Crystal & Symmetry & Case & Functional & Remark & Result \\
\hline
CsKMg2SbAs & Imm2 & - & DFT-PBEsol & doubtful & static dielectric constant κ 12.8 \\
CuIrNiS4 & Imma & neutral nickel-on-iridium antisite defect (Ni_Ir), 28-atom supercell & HSEsol & - & N(E) within ~0.4 eV of EF 0.248 states/eV per atom \\
CK & I41/acd & substitutional silicon impurity at the carbon site (Si_C), substitution level 1/16 & WC & doubtful: it includes the strain energy of another functional's geometry & energy of substitution 1.18 eV \\
hexagonal palladium monotelluride & - & substitutional vanadium impurity at the palladium site, substitution level 1/16 & DFT-r2SCAN & - & a-axis length 4.182 Å; c-axis length 5.756 Å; doped-site bond distance d_avg, averaged over the 8 nearest neighbours 2.833 Å; atomic volume change ΔΩ/Ω0 0.354 % \\
Al3Ga2RuSc3 & P31m & substitutional tin impurity at the gallium site (Sn_Ga), substitution level 1/6 & SCAN+rVV10 & - & N(E) within ~0.4 eV of EF 0.467 states/eV per atom \\
Cl4Cs2I2Ir & I4/mmm & - & DFT-PBEsol & doubtful & cell volume per atom 31.2 Å³ per atom \\
As2Ga7P3Sb2 & Cm & - & PET-MAD-S 1.6 (machine-learned potential) & - & bulk modulus B 64 GPa \\
KSmPdO3 & C2/m & - & DFT-r2SCAN & - & magnetic moment 0.83 μ_B/atom \\
BiLaO2Se(110) surface & P21/m & 10.3 Å thick & HSE12s & - & electron affinity χ 2.77 eV \\
Fr4O5Te & I4 & substitutional tantalum impurity at the tellurium site (Ta_Te), substitution level 1/4 & DD-RSH-CAM & - & M_tot per cell 1 μB \\
ordered AlAs0.25Sb0.75(11-20) surface & P3m1 & 8.5 Å thick & HSEsol & - & calculated electronic band gap 1.86 eV \\
BrEu2P(10-10) surface & R-3m & 4.9 Å thick & HSEsol & - & magnetic moment 3.50 μ_B/atom \\